Calculated properties

AsBaKO<sub>4</sub> (Pnma, No. 62) was studied in DFT-r2SCAN, where its binding energy of a hydrogen-like donor equals 94.6 meV, its orbital radius of a hydrogen-like donor equals 7.6 Å and its static permittivity that screens a point charge equals 11.1.
LiSi3P3 (Pmc21) was studied in DFT-r2SCAN, where its binding energy of a hydrogen-like donor equals 52.2 meV, its orbital radius of a hydrogen-like donor equals 9.4 Å and its static permittivity that screens a point charge equals 13.7.
Within DFT-r2SCAN, Ca<sub>3</sub>Ga<sub>2</sub>P<sub>4</sub> (C2/c, No. 15) is found to have a binding energy of a hydrogen-like donor of 21.7 meV, an orbital radius of a hydrogen-like donor of 17.9 Å and a static permittivity that screens a point charge of 18.3.
Within DFT-r2SCAN, rhombohedral AlLaO<sub>3</sub> is found to have a binding energy of a hydrogen-like donor of 21.54 meV, an orbital radius of a hydrogen-like donor of 12.2 Å and a static permittivity that screens a point charge of 26.9.